Calculated properties

Formula & Space group & Case & measured & Theory & Remark & Result \\
\hline
CdHgS2 (cadmium mercury sulfide) & P3m1 & substitutional Bi on the S site (BiS) (next to 4 Cd), 1 out of 16 & - & TM & doubtful: it includes the strain energy of another functional's geometry & substitution energy E_sub 2.89 eV \\
HfTiNiSi2 (hafnium titanium nickel silicide) & Pmc21 & - & - & r2SCAN meta-GGA & - & volume 14.6 Å³/atom \\
Pd2Au2Ag3 & C2/m & (110) surface, 7.3 Å film & - & r2SCAN meta-GGA & - & vacuum work function 4.84 eV \\
In3Al2P2N2As & Pm & - & - & PET-OMAD-S (machine-learned potential) & - & bulk modulus 88 GPa \\
Ca4AgCuN2 (calcium silver copper nitride) & Amm2 & (110) face, slab thickness = 5.7 Å & - & MACE-MPA-0 (machine-learned potential) & - & E_surf 0.80 J/m2 \\
α-copper indium diselenide & - & - & band gap 1.02 eV (chalcopyrite, approximate) & revPBE0 & - & calculated largest gap near E_F 1.398 eV; calculated E_gap (HOMO-LUMO) 1.398 eV \\
MnFeCo6Ga4 & I4/mmm & - & - & PET-OMat-S (machine-learned potential) & - & isotropic shear modulus μ (Hill approximation) 76.66 GPa; aggregate Young's modulus Y (VRH) 199.6 GPa; maximum phonon frequency at Γ (simulation cell) 289.3 cm-1; formation energy referenced to the P4/mmm phases of FeCo3Ga2 and MnCo3Ga2 -2.694 meV per atom; Poisson's ratio ν_H in the Hill approximation 0.302; longitudinal sound speed in the polycrystalline material 5.584 km s⁻¹ \\
half-Heusler MgNiSb & F-43m & Ag substituting for Mg, 1 in 8 & - & PBEsol+DMFT & - & largest local d moment surviving at long times in the paramagnet 0.069 μB; highest instantaneous on-site magnetic moment of the d electrons 0.919 μB \\
LaNi4Zn2 intermetallic & I4/mmm & - & - & r2SCAN meta-GGA & - & average DOS within approximately ±0.2 eV of the Fermi level 0.679 states/eV per atom \\
SrY2Ni4Ga2 & C2/m & (001) surface, 7.8 Å film & - & HSE06 hybrid DFT & doubtful: it includes the strain energy of another functional's geometry & E_surf 1.44 J/m2 \\
InNH5OF4 & P-1 & - & - & r2SCAN0 & - & calculated largest gap near E_F 8.307 eV; calculated E_gap (HOMO-LUMO) 8.307 eV \\
Ru4GeSi3 & P4/mmm & (110) surface, 10.4 Å film & - & SG4 & - & average DOS within approximately ±0.2 eV of the Fermi level 0.378 states/eV per atom \\